| Compound | Space group | Case | Method | Remark | T for full site disorder (MLIP-based CE, DFT-scaled) [K] |
|---|---|---|---|---|---|
| ZnNi2Co2 | I4/mmm | pair: Co Ni | PET-OMATPES scaled to r2SCAN, in a cluster expansion on structures that the potential relaxed and DFT didn't | or higher | 4000 |